{"formula": "FeCo₂Pt (010)", "sg": "C2/m, No. 12", "case": "thickness t = 6.4 Å", "xc": "DFT (LDA)", "WF [eV]": 4.9}
{"formula": "KAgBr₂", "sg": "P3̄m1, No. 164", "xc": "DFT (r2SCAN)", "electron effective mass m* [m₀]": 0.32}